DFT results

When the aqueous reaction H15FSi10 (SMILES F[Si]12[SiH2][SiH]3[SiH2][SiH]([SiH2][SiH]([SiH2]3)[SiH2]1)[SiH2]2) + HOCl → HCl + H15FOSi10 (SMILES F[Si]12O[SiH2][SiH]3[SiH2][SiH]([SiH2][SiH]([SiH2]3)[SiH2]1)[SiH2]2) (undissociated molecules at 1 mol/L in pure water, no explicit solvent) is calculated with ωB97M-V/C-PCM//B3LYP-D4 (remark: checked against only a few measurements), the Gibbs energy of reaction at 25 °C is -419.8 kJ/mol.
When H2O2 + ZrF3(OSi(OH)3) → ZrF3(OOH) + Si(OH)4 (in water) (1 M in pure H2O, no dissociation, no explicit solvent waters) is calculated with ωB97M-V/SMD//B3LYP-D4 (remark: checked against only a few measurements), the Gibbs energy of reaction at 25 °C is 1.5 kJ/mol and the electronic energy of reaction is 10.5 kJ/mol.
We ran PBE0-D3(BJ)/SMD//B3LYP-D4 on HF + Al(NH2)2(NH3)(NHAl(NH2)2(NH3)) → AlF(NH2)2(NH3) + Al(NH2)3(NH3) (in water) (1 M in pure H2O, no dissociation, no explicit solvent waters) (remark: checked against only a few measurements; the continuum hydrates HF too weakly) and found that its Gibbs energy of reaction at 25 °C is -105.7 kJ/mol.
When the aqueous reaction H3PO4 + Sc(OH)2(OScCl2(H2O))(H2O) → ScCl2(OP(O)(OH)2)(H2O) + Sc(OH)3(H2O) (1 M in pure H2O, no dissociation, no explicit solvent waters) is calculated with ωB97M-V/C-PCM//B3LYP-D4 (remark: checked against only a few measurements), the Gibbs energy of reaction at 25 °C is 11.5 kJ/mol.
We ran ωB97M-V/C-PCM//B3LYP-D4 on the aqueous reaction with reactants CH3C(O)OOH and SiF(OH)2(CH3) and products CH3COOH and SiF(OH)2(OCH3) (1 M in pure H2O, no dissociation, no explicit solvent waters) (remark: checked against only a few measurements) and found that its Gibbs energy of reaction at 25 °C is -324.2 kJ/mol.
When the aqueous-phase conversion of H3PO4 and ZrF3(OSi(OH)3) to ZrF3(OP(O)(OH)2) and Si(OH)4 (1 M in pure H2O, no dissociation, no explicit solvent waters) is calculated with ωB97M-V/SMD//B3LYP-D4 (remark: checked against only a few measurements), the Gibbs energy of reaction at 25 °C is -4.8 kJ/mol and the electronic energy of reaction is -0.7 kJ/mol.
We ran ωB97M-V/SMD//B3LYP-D4 on the aqueous reaction NH2OH + H15FOSi10 (SMILES O[Si]1(F)[SiH]2[SiH2][SiH]3[SiH2][SiH]([SiH2]2)[SiH2][SiH]1[SiH2]3) → H18FNO2Si10 (SMILES NO[Si](O)(F)[SiH]1[SiH2][SiH]2[SiH2][SiH2][SiH2][SiH]([SiH2]2)[SiH2]1) (undissociated molecules at 1 mol/L in pure water, no explicit solvent) (remark: checked against only a few measurements) and found that its Gibbs energy of reaction at 25 °C is -69.2 kJ/mol and its electronic energy of reaction is -108.9 kJ/mol.
We ran LC-ωPBE-D3(BJ)/SMD//B3LYP-D4 on the aqueous reaction with reactants Br2 and SiH2(GeH3)2 and products GeH3Br and SiH2Br(GeH3) (1 M in pure H2O, no dissociation, no explicit solvent waters) (remark: checked against only a few measurements) and found that its Gibbs energy of reaction at 25 °C is -255.4 kJ/mol.